monoclinic In2 N4 Sn1 Zn1 (Pm) by MACE-MPA-0 (machine-learned potential) → formation energy per atom 0.1 eV/atom
TaWO4 (P-421m) by PBEsol → formation energy per atom -2.3 eV/atom
orthorhombic In2 S2 Se1 (Immm) by SCAN (remark: doubtful: it includes the strain energy of another functional's geometry) → formation energy per atom -0.6 eV/atom
monoclinic Ca2 H8 Pd1 Pt1 (C2/m) by TPSS → formation energy per atom -0.4 eV/atom
orthorhombic Ag1 Au2 Ca6 Mg3 (Cmmm) by LDA → formation energy per atom -0.4 eV/atom
cubic Ag1 Cl6 Cs1 Fr1 Tl1 (F-43m) by PBEsol+SOC → formation energy per atom -1.3 eV/atom
Ga7P3As2Sb2 (R3m) by PBEsol → formation energy per atom -0.2 eV/atom
monoclinic ordered Hf0.2Zr0.8S2 (C2/m) by r2SCAN+rVV10+SOC (remark: doubtful: it includes the strain energy of another functional's geometry) → formation energy per atom -1.9 eV/atom
cubic Mo1 Ru1 Ti2 (Fm-3m) by r2SCAN+rVV10+SOC → formation energy per atom -0.4 eV/atom
rhombohedral Cl1 F6 Rb1 (R-3m) by r2SCAN+D3(BJ)-ATM → formation energy per atom -1.3 eV/atom
rhombohedral Hg2 Pb1 Te4 Zn1 (R3m) by PET-OMAD-S (machine-learned potential) → formation energy per atom -0.2 eV/atom
monoclinic Ba1 Se3 Si1 (C2/m) by AM05 (remark: doubtful: it includes the strain energy of another functional's geometry) → formation energy per atom -1.1 eV/atom
rhombohedral Al4 As4 Cd1 Te1 (R3m) by HSE06 → formation energy per atom -0.6 eV/atom
cubic As1 Na1 Sr1 (F-43m) by PBEsol → formation energy per atom -0.8 eV/atom
Mn3Co4Ru2Bi3 (Imm2) by r²SCAN → formation energy per atom 0.2 eV/atom
orthorhombic Ag3 Au3 Hf2 Zn3 Zr1 (Imm2) by LDA (remark: doubtful: it includes the strain energy of another functional's geometry) → formation energy per atom -0.3 eV/atom
orthorhombic Cs1 Na2 O6 Rb1 Ti2 (Amm2) by LDA (remark: doubtful: it includes the strain energy of another functional's geometry) → formation energy per atom -2.8 eV/atom
triclinic bismuth disulfide (P-1) by PET-OMat-S (machine-learned potential) (remark: doubtful: it includes the strain energy of another functional's geometry) → formation energy per atom -0.2 eV/atom
CdSn3 (I4/mmm) by HSE06 → formation energy per atom 0.1 eV/atom
cubic Bi1 Na3 S4 (I-43m) by r²SCAN → formation energy per atom -0.8 eV/atom
orthorhombic Ca1 Ni1 Zn1 (Imma) by AM05 (remark: doubtful: it includes the strain energy of another functional's geometry) → formation energy per atom -0.2 eV/atom
tetragonal Ag2 Cd1 O4 (I4_1/a) by N12 → formation energy per atom -0.3 eV/atom
BaZnCO3F2 (P63/m) by LDA (remark: doubtful: it includes the strain energy of another functional's geometry) → formation energy per atom -2.6 eV/atom
hexagonal Au3 Zr1 (P6_3/mmc) by r2SCAN+SOC → formation energy per atom -0.5 eV/atom
monoclinic Cs1 In1 S2 (C2/c) by LDA (remark: doubtful: it includes the strain energy of another functional's geometry) → formation energy per atom -1.0 eV/atom
Ta6MoW3 (Amm2) by rev-vdW-DF2 (remark: doubtful: it includes the strain energy of another functional's geometry) → formation energy per atom -0.1 eV/atom
Cd2NH (R-3m) by RPA@r2SCAN → formation energy per atom 0.6 eV/atom
orthorhombic ordered Sr0.75Ca0.25S (Cmmm) by r²SCAN → formation energy per atom -2.5 eV/atom
CaZnRuSi2 (I-4m2) by MACE-MPA-0 (machine-learned potential) → formation energy per atom -0.5 eV/atom
orthorhombic Ta1 Ti1 W6 (Amm2) by vdW-DF (remark: doubtful: it includes the strain energy of another functional's geometry) → formation energy per atom -0.1 eV/atom
hexagonal Li1 Mg1 P1 (P6_3mc) by LAK (remark: doubtful: it includes the strain energy of another functional's geometry) → formation energy per atom -0.8 eV/atom
monoclinic Mg2 Pb1 Se4 Zn1 (Pm) by BEEF-vdW → formation energy per atom -0.9 eV/atom